Computed values

At the r²SCAN level, the (100) BaRhPtIn2 surface in #129 (9.3 Å slab) shows a γ_surf of 0.9 J m⁻².

According to HSE06, the (11-20) SnGe4Se2Te3 surface in #160 (4.1 Å slab) has a γ_surf of 0.2 J m⁻².

According to HSE03, the (100) Ni2Si surface in #129 (5.1 Å slab) (remark: doubtful: it includes the strain energy of another functional's geometry) has a γ_surf of 2.0 J m⁻².

According to r²SCAN, the (010) surface of YWO4 in Cmmm (3.4 Å film) has a γ_surf of 1.1 J m⁻².

At the SevenNet-l3i5 (machine-learned potential) level, the (110) TaNbMoCr surface in #216 (8.9 Å slab) shows a γ_surf of 2.1 J m⁻².

At the r²SCAN level, the (11-20) Y2RhZn6 surface in #164 (5.6 Å slab) shows a γ_surf of 1.3 J m⁻².

At the PBEsol level, the (11-20) CoPt2Cu surface in #160 (4.0 Å slab) shows a γ_surf of 2.3 J m⁻².

According to HSE06, the (110) Zr8Sn surface in #139 (20.4 Å slab) (remark: doubtful: it includes the strain energy of another functional's geometry) has a γ_surf of 1.8 J m⁻².

According to MACE-MPA-0 (machine-learned potential), the (001) ScAu2Si surface in #63 (6.9 Å slab) (remark: doubtful: the cells may differ in a second way, such as a distortion that only some of them made, so their differences needn't come from the stated change) has a γ_surf of 1.3 J m⁻².

At the SevenNet-0 (machine-learned potential) level, the (001) Co3PdNi surface in #63 (8.1 Å slab) shows a γ_surf of 1.6 J m⁻².

According to MACE-MPA-0 (machine-learned potential), the (001) surface of Ti5Nb2 in C2/c (8.0 Å film) has a γ_surf of 1.9 J m⁻².

At the MACE-MPA-0 (machine-learned potential) level, the (11-20) surface of La3P2S in P-3m1 (6.3 Å film) shows a γ_surf of 1.2 J m⁻².

At the vdW-DF2 level, the (001) Zr2RhAu6 surface in #12 (6.2 Å slab) (remark: doubtful: it includes the strain energy of another functional's geometry) shows a γ_surf of 1.0 J m⁻².

At the HSE06 level, the (010) SrHN surface in #63 (12.6 Å slab) shows a γ_surf of 0.6 J m⁻².

According to r2SCAN+SOC, the (100) AuTlS2 surface in #127 (11.1 Å slab) has a γ_surf of 0.2 J m⁻².

At the MEAM (force field) level, the (110) Ti3Pt5 surface in #123 (4.7 Å slab) shows a γ_surf of 2.1 J m⁻².

At the HSE03 level, the (010) CoPt5 surface in #65 (11.6 Å slab) (remark: doubtful: it includes the strain energy of another functional's geometry) shows a γ_surf of 1.9 J m⁻².

According to HSE06, the (110) TaCoAl2 surface in #123 (12.0 Å slab) (remark: doubtful: it includes the strain energy of another functional's geometry) has a γ_surf of 1.6 J m⁻².

According to PBEsol, the (101) Rh4PtGa5 surface in #123 (8.6 Å slab) has a γ_surf of 2.0 J m⁻².

At the r2SCAN+SOC level, the (11-20) ZrNbRuC surface in #187 (6.2 Å slab) (remark: doubtful: it includes the strain energy of another functional's geometry) shows a γ_surf of 2.2 J m⁻².

According to MEAM (force field), the (001) FeCoNi surface in #62 (11.2 Å slab) has a γ_surf of 2.3 J m⁻².

According to WC, the (001) Ta2W surface in #139 (14.6 Å slab) (remark: doubtful: it includes the strain energy of another functional's geometry) has a γ_surf of 2.9 J m⁻².

At the BLYP level, the (110) RhZn surface in #221 (18.9 Å slab) (remark: doubtful: it includes the strain energy of another functional's geometry) shows a γ_surf of 1.3 J m⁻².

At the vdW-DF3-opt1 level, the (100) surface of perovskite SrHfS3 in Pnma (7.0 Å film) (remark: doubtful: it includes the strain energy of another functional's geometry) shows a γ_surf of 0.7 J m⁻².